Simulation summary

Calculations on the (11-20) surface of GaAl3AsSb3 (R3m) (8.6 Å film) with PET-OMat-S (machine-learned potential) yield a surface energy σ of 0.51 J m⁻².
With MACE-MPA-0 (machine-learned potential), we obtain for the (11-20) surface of Li2AuAlAs2 (R3m) (6.4 Å film) a surface energy σ of 0.31 J m⁻².
With SevenNet-l3i5 (machine-learned potential), we obtain for the (11-20) surface of Li2HfF6 (P-31m) (10.1 Å film) a surface energy σ of 0.84 J m⁻².
With PET-OMAD-S (machine-learned potential), we obtain for the Ga2AlP2Sb(100) surface (I-4m2) (4.1 Å film) a surface energy σ of 0.62 J m⁻².
With EAM (force field), we obtain for the (110) surface of Fe2PtNi (Pmmm) (4.2 Å film) a surface energy σ of 2.13 J m⁻².
With SevenNet-l3i5 (machine-learned potential), we obtain for the HfSiO4(110) surface (F-43m) (8.7 Å film) a surface energy σ of 1.49 J m⁻².
Calculations on the NbAs(110) surface (I41md) (6.1 Å film) with optB88-vdW (remark: doubtful: it includes the strain energy of another functional's geometry) yield a surface energy σ of 1.92 J m⁻².
Calculations on the Ti3SeS2(010) surface (Cm) (6.5 Å film) with RPBE (remark: doubtful: it includes the strain energy of another functional's geometry) yield a surface energy σ of 1.29 J m⁻².
With PET-OMat-S (machine-learned potential), we obtain for the (10-10) surface of TiNiGa (P-62m) (11.6 Å film) a surface energy σ of 2.11 J m⁻².
With PET-OMat-S (machine-learned potential), we obtain for the FeSb(11-20) surface (P63/mmc) (8.0 Å film) a surface energy σ of 1.11 J m⁻².
With MACE-MPA-0 (machine-learned potential), we obtain for the CdAs(001) surface (Pbca) (8.2 Å film) a surface energy σ of 0.37 J m⁻².
With PBEsol, we obtain for the Al3Sb2P(100) surface (Cmc21) (12.5 Å film) a surface energy σ of 0.62 J m⁻².
With WC, we obtain for the Li3Ag(0001) surface (P63/mmc) (4.6 Å film) a surface energy σ of 0.79 J m⁻².
Calculations on the WGe2(110) surface (I4/mmm) (4.7 Å film) with PET-OMAD-S (machine-learned potential) yield a surface energy σ of 1.68 J m⁻².
Calculations on the ScZnAlO4(11-20) surface (R3m) (4.8 Å film) with rigid-ion Morse (force field) yield a surface energy σ of 1.76 J m⁻².
With PET-MAD-S 1.6 (machine-learned potential), we obtain for the (100) surface of LiAgF2 (Pmn21) (9.4 Å film) a surface energy σ of 0.44 J m⁻².